Relaxed structures from a DFT study of the gas-phase abstraction Pt(CH3)2(cod) + Br → Pt(cyclo[CH2CH2CHCHCH2CHCHCH])(CH3)2 + HBr; cod: 1,5-cyclooctadiene

They can include metastable forms and fragments. Learned potentials proposed many of the starting structures.

The reactants' complex (1 Br, 10 C, 18 H and 1 Pt atoms, doublet), relaxed in ωB97X-D3(BJ):
30
pbc="F F F"
Pt 0.289 0.784 -0.607
C 1.83 1.12 -1.919
H 2.77 0.705 -1.522
H 1.978 2.189 -2.114
H 1.579 0.609 -2.866
C -0.682 2.336 -1.526
H -0.967 1.999 -2.538
H -1.594 2.611 -0.973
H -0.042 3.223 -1.609
C -1.679 -0.169 0.084
H -2.382 0.283 -0.624
C -1.231 0.616 1.124
H -1.593 1.646 1.183
C -0.486 0.123 2.343
H -1.214 -0.268 3.077
H -0.011 1 2.801
C 0.597 -0.942 2.069
H 0.168 -1.954 2.125
H 1.34 -0.886 2.879
C 1.337 -0.8 0.75
H 2.349 -0.391 0.803
C 0.957 -1.389 -0.436
H 1.714 -1.463 -1.222
C -0.301 -2.199 -0.68
H -0.115 -3.255 -0.41
H -0.489 -2.192 -1.765
C -1.557 -1.685 0.047
H -1.595 -2.073 1.075
H -2.445 -2.092 -0.46
Br 1.47 2.514 0.911
